When CsTiO6I (P312, No. 149) (-2% isotropic strain within the (0001) plane) is calculated with r²SCAN+D3(BJ) (remark: without LO-TO splitting), the highest Γ-point phonon frequency is 715 1/cm.
When SrPbZnO2ICl (Cm, No. 8) is calculated with r2SCAN, the volume is 23.6 A^3/atom.
When Hf2ZrTe3H6 (Cm, No. 8) is calculated with PBEsol, the Voigt–Reuss–Hill shear modulus is 64.62 GPa, the Young's modulus (Voigt–Reuss–Hill average) is 158.6 GPa, the Poisson's ratio (Voigt–Reuss–Hill average) is 0.227, the longitudinal wave velocity of the polycrystalline aggregate is 4.611 km s⁻¹, the transverse acoustic velocity vT in polycrystalline form is 2.739 km s⁻¹ and the θD from the mean sound velocity is 379.7 K.
We ran PET-OMAD-S (machine-learned potential) on Sc2SbTe (P4/mmm, No. 123) and found that its lowest q = 0 optical phonon frequency ν_opt (minus sign if imaginary) is 41.47 1/cm.
When ordered Ge0.125Si0.875 (Cm, No. 8) (-1.6% isotropic strain within the (001) plane) is calculated with HSE06, the calculated band gap is 0.91 eV.
We ran SevenNet-0 (machine-learned potential) on CoNi5 (P-62m, No. 189) and found that its volume is 10.9 A^3/atom.
When MgHfF6 (Fm-3m, No. 225) is calculated with LDA, the orientationally averaged electronic relative permittivity εr,∞ is 2.008, the n∞ (orientational average) is 1.417, the optical anisotropy Δn (ne − no) is 0.000 and the lowest q = 0 optical phonon frequency ν_opt (minus sign if imaginary) is -54.05 1/cm.
Experimentally, unstrained ZnO (wurtzite, P63mc) has a band gap of 3.37 eV (bulk). We ran HSE06 on rocksalt zinc(II) oxide (-0.75% isotropic strain within the (110) plane) and found that its calculated band gap is 2.54 eV.